Simulation summary

r²SCAN + spin-orbit coupling gives LiI·2H$_{2}$O in No. 2 a valence-band spin-splitting energy of 0.00 meV, a linear spin-splitting coefficient for holes of 0.00 eV Å, an energy separation of the spin-split conduction bands of 0.00 meV and a SOC-induced spin-splitting parameter α (conduction band) of 0.00 eV Å.
DFT (r2SCAN) predicts that Ir$_{3}$Pt$_{3}$Zr$_{2}$ in No. 47 has an ω$_{p}$ of 4.93 eV, a root-mean-square Fermi velocity of 5.26 ×10⁵ m/s, a product of resistivity and mean free path of 11.5 ×10⁻¹⁶ Ω m², a minimum plasma frequency of 4.30 eV, a plasma frequency along the direction where it is highest of 5.40 eV and a product of bulk resistivity and mean free path (ρ$_{0λ}$) along the optimal axis of 9.57 ×10⁻¹⁶ Ω m².
DFT (r2SCAN) gives CaCu$_{2}$Si in No. 63 an unscreened Drude plasma frequency ħω_p of 4.39 eV, a lowest of the three principal unscreened plasma energies of 3.34 eV, a lowest plasmon energy of 13.34 eV, a localized surface plasmon resonance quality factor −ε$_{1}$/ε$_{2}$ at 633 nm of 0.01, an opaque-surface solar absorptance α$_{sol}$ of 45 % and a T$_{vis}$ of a 10 nm film of 42 %.
DFT (r2SCAN) gives Au$_{3}$PSr$_{2}$ in No. 69 a N(E$_{F}$) with SOC of 0.37 per eV per atom.
r²SCAN+rVV10 gives C$_{15}$H$_{18}$ClNO in No. 4 a mean Bader effective charge Q$_{B}$ of C of 0.13 e, a mean Bader effective charge Q$_{B}$ of H of 0.04 e, a mean Bader effective charge Q$_{B}$ of O of -1.24 e, a mean Bader effective charge Q$_{B}$ of N of -1.28 e and a mean Bader effective charge Q$_{B}$ of Cl of -0.29 e.
DFT (r2SCAN) predicts that CeCo12B6 in R-3m has a magnetic moment at the Ce site of -0.81 μ_B and a magnetic moment at the B site of -0.07 μ_B.
DFT (r2SCAN) gives β-CaO$_{3}$Si in No. 2 a bulk modulus B$_{0}$ of 103 GPa. Experiment gives CaO3Si (cubic perovskite, Pm-3m) a bulk modulus of 232 GPa (extrapolated to zero pressure, with K' = 4.8, multiple-anvil P-V-T).
DFT (r2SCAN) predicts that AlAu$_{8}$Zn$_{2}$ in No. 12 has a real permittivity ε′ at 633 nm of -15 and an imaginary part of the dielectric constant at a wavelength of 633 nm of 14.
hybrid DFT (HSE06) predicts that AgPbPuCl6 in P42nm has a calculated band-gap energy of 3.5 eV.
r²SCAN+U predicts that CaUF6 in Fm-3m has an E$_{hull}$ of 103 meV per atom and a density of 3.71 g cm⁻³.
DFT (r2SCAN) predicts that AgRuY$_{2}$ in No. 123 has an average Bader volume of Y of 15.8 Å³, an average Bader volume of Ru of 27.2 Å³ and an average Bader volume of Ag of 28.2 Å³.
DFT (r2SCAN) gives O$_{4}$Pt$_{2}$Sr in No. 2 a calculated band-gap energy of 0.0 eV.